First-principles data

orthorhombic GaTaO₄ (space group Cmmm) by r2SCAN meta-GGA => lowest ω_opt(Γ) (< 0 if imaginary) 94.88 cm^-1, average lattice thermal conductivity at room temperature 17.84 W/mK, lattice thermal conductivity (κ_xx + κ_yy + κ_zz)/3 at room temperature with one isotope per element 17.90 W/mK
cubic SrPdF₆ (space group Fm3̄m) by EV93 => calculated lowest direct band-gap energy E_dir 2.332 eV
tetragonal Pt₅Rh (space group P4/mmm) by PET-OMat-S (machine-learned potential) => atomic volume 15.4 Å³ per atom
hexagonal Sc₃Cu₄Si₂ (space group P6̄2m) by PET-MAD-S 1.6 (machine-learned potential) (remark: without LO-TO splitting) => ω_max(Γ) 349 cm^-1